{"compound": "clean Ru(0001) surface", "system": "C atom (in C2H6NSi; bonded to 3 H and N; one of 2 alike) of reacted SiH3(NMe2) (split into C2H6NSi (on Ru) and 3 × H (on Ru)), coverage 0.99 per nm²", "method": "r2SCAN ΔSCF on r2SCAN+rVV10 geometries", "remark": "not checked against measurements; other products may be lower; the hole is probably overscreened in this small cell; a charge-transfer final state, so the main line may lie higher", "core-level C 1s binding-energy shift (relative to C bonded to 3 H and N in gaseous SiH3(NMe2), after adding the adsorbate-free surface's work function) [eV]": -0.71, "final-state (screening) part of the C 1s shift (relative to C bonded to 3 H and N in gaseous SiH3(NMe2), after adding the adsorbate-free surface's work function) [eV]": -1.74}
{"compound": "perovskite CaTiO3:Sc,Ta (1 Sc_Ti + 1 Ta_Ti per 8 f.u.)", "system": "lowest arrangement found, stress-free, space group P1, pseudocubic axes a ≤ b ≤ c, single domain at 0 K and fixed strain", "method": "r2SCAN+rVV10 with PBEsol's Born charges and ε∞", "remark": "this method missed its lab check; seems to include a switch that may be irreversible; the cell is polar, so this may be a frozen ferroelectric's response; r2SCAN+rVV10 overestimates undoped CaTiO3's permittivity", "large-signal εr (E ∥ b, ±1 MV/cm)": 144, "ΔPb at 1 MV/cm (stiffer polarity) [μC/cm²]": 7.44, "b-axis energy storage density (ESD) at 1 MV/cm in the stiffer sense [J/cm³]": 3.26, "field-induced polarization at 1 MV/cm along b in the softer sense [μC/cm²]": 17.92, "energy storage density at 1 MV/cm along b, in the softer direction [J/cm³]": 4.99}
{"compound": "clean Cu(111) surface", "system": "reaction [C6H5S]* + HfCl4 → Cl* + [C6H5S]HfCl3 at a full inhibitor layer of benzenethiol (bound by PhSH → C6H5S* + ½ H2; 5.4 per nm²), 1.48 nm² cell", "method": "r2SCAN+rVV10", "remark": "not checked against measurements; a higher saddle may lie on the way; an inhibitor lifts off the surface, over an unknown barrier; from a constrained structure, not a true saddle", "ETS relative to the separated reactants [eV]": 0.93, "surface reaction barrier starting from the adsorbed state [eV]": 1.26}
{"compound": "oxygen vacancy in amorphous indium–zinc oxide (In:Zn atomic ratio 1:5)", "system": "150-atom sample no. 2", "method": "HSE06 (relaxed in HSE06) + transition-state theory with r2SCAN prefactors", "remark": "a learned potential made the glass; not checked against measurements; a lower path may be missing", "log10 D (cm²/s) at 100 °C, q = +2": -24.2, "log10 D (cm²/s) at 200 °C, q = +2": -19.1, "log10 D (cm²/s) at 300 °C, q = +2": -15.9, "log10 D (cm²/s) at 400 °C, q = +2": -13.6}
{"compound": "gas-phase reaction InH2(NMe2) → InH(NMe2) + H", "method": "PBE0-D3(BJ)", "interatomic distance from indium to the hydrogen atom of the leaving ligand in the reactant [angstrom]": 1.713, "total Wiberg-Mayer bond index to the leaving ligand": 0.93, "relaxed force constant of the dissociating bond [N/m]": 195, "Bader charge of the leaving ligand in the reactant [e]": -0.35, "vertical bond dissociation energy, electronic energy only [kJ/mol]": 305}
{"compound": "gas-phase dissociative ionization e⁻ + SiF2(OMe) → SiF2 + OCH3⁺ (rearranged) + 2 e⁻", "method": "PBE0-D3(BJ)//ωB97X-D3(BJ)", "remark": "not checked against measurements", "0 K thermochemical threshold energy [eV]": 10.20}
{"compound": "4H-SiC", "space_group": "P63mc", "system": "N on C's site next to interstitial H, 4H polytype, charge 0, on the C site with 4 Si at 1.89 Å, atom: C with 4 Si at 1.89 to 1.90 Å, 3.1 Å from the defect", "method": "HSE06 ΔSCF on r2SCAN geometries", "remark": "such values missed their lab check", "C 1s BE shift referenced to the same crystallographic site in the pristine host [eV]": 0.18, "C 1s core-level binding energy shift relative to the average over C sites in the perfect crystal [eV]": 0.15}
{"compound": "loss of one H atom from adsorbed CH2NH to the surface, forming CHNH* and H*, on Si-terminated NbSi2(10-12)", "method": "harmonic transition-state theory on optB88-vdW//rev-vdW-DF2", "remark": "the same calculation in rev-vdW-DF2 missed its lab check on barriers", "log10 k_fwd (s⁻¹) at 200 °C": 6.9, "log10 k_fwd (s⁻¹) at 300 °C": 8.0, "log10 k_fwd (s⁻¹) at 400 °C": 8.8, "common logarithm of the rate constant of the back reaction in s⁻¹ per site, at 300 °C and unit coverages": 6.7, "log10 of the reactive uptake coefficient per gas-surface collision at T = 300 °C": 0.0}